GW (G₀W₀@r²SCAN) run on CoI3 (space group R-3, rhombohedral), nanosheet, 1 layer thick finished: calculated minimum direct band gap = 2.785 eV
HSE12s run on RhPdNiAl (space group F-43m), (110) surface, 8.4 Å film finished: DOS near EF (about ±0.2 eV) = 0.349 states/eV per atom, spin polarization P close to the Fermi level = -2.77 %, largest local spin magnetic moment μ_spin = 1.598 Bohr magnetons
DFT-PBEsol run on Pd2AuAgSn4 (space group P2/m, monoclinic), neutral V(Pd) (next to 2 Ag and 6 Sn), 32 atoms/cell finished: DOS near EF (about ±0.4 eV) = 0.394 states/eV per atom
optB86b-vdW run on perovskite LaInO3, Y(In), 1 in every 8 substituted (remark: doubtful: it includes the strain energy of another functional's geometry) finished: energy of substitution = -4.96 eV
DFT-PBEsol run on Sr2PbO4-type Cd2SnO4, Zn(Sn), 1 in every 4 substituted finished: calculated largest spacing between adjacent energy levels near the Fermi level = 0.366 eV, calculated HOMO-LUMO energy gap ΔEHL = 0.000 eV
DFT-r2SCAN run on Mn5Co6Si (space group Immm, orthorhombic) finished: unit cell dimension a = 3.989 Å, lattice constant b = 5.658 Å, c = 11.98 Å
DFT-r2SCAN run on MAX-phase Nb2GaC, Cl(C), 1 in every 8 substituted (remark: doubtful: the cell may not be fully relaxed) finished: unit cell dimension a = 3.174 Å, c = 13.56 Å, average of the 6 shortest interatomic distances from the doping site = 2.365 Å, per-atom volume change ΔV/V0 = 2.326 %
DFT-HSE06 run on BaSrCl4 (space group R-3m), (11-20) surface, 10.0 Å film finished: surface energy γ = 0.25 J m-2